First-principles data

Crystal	Method	R(Cd-Br_LG) in the reactant, LG = leaving group [Å]	Total bond order to the leaving ligand (Wiberg-Mayer analysis)	Compliance-based force constant of the bond that breaks [N/m]	Bader charge of the leaving ligand in the reactant [e]	Vertical electronic dissociation energy (unrelaxed fragments) [kJ/mol]
the gas-phase reaction CdBr → Cd + Br	PBE0-D3(BJ)	2.491	0.54	132	-0.52	171